Computed values

formula & symmetry & system & theory & D(E) averaged from about 0.4 eV below to about 0.4 eV above EF [states/eV per atom] \\
\hline
YNiZnSi2 (yttrium nickel zinc silicide) & I-4m2, No. 119 & neutral V(Ni), cell size N_atoms = 25 & DFT (LDA) & 0.265 \\